First-principles data

Compound & Symmetry & System & Functional & Remark & Formation enthalpy [eV] \\
\hline
ordered ZnS₀.₅Se₀.₅ & No. 156 & neutral zinc vacancy defect (VZn) (site 1 of 6), 36-atom cell, from the pure elements & DFT-LDA & doubtful: it includes the strain energy of another functional's geometry & 3.23 \\